| crystal | case | theory | remark | minimum Cl–Cu separation [Å] | Q$_{Bader}$ of solute Cl [e] | segregation-induced normal expansion of the grain boundary, relative to the undecorated boundary [Å] |
|---|---|---|---|---|---|---|
| Cl at the Σ17 (410)[001] symmetric tilt grain boundary in fcc Cu | substituting for Cu, 3.79 solute atoms per nm² | r2SCAN | the solute changed the boundary's structure | 2.33 | -0.60 | 0.34 |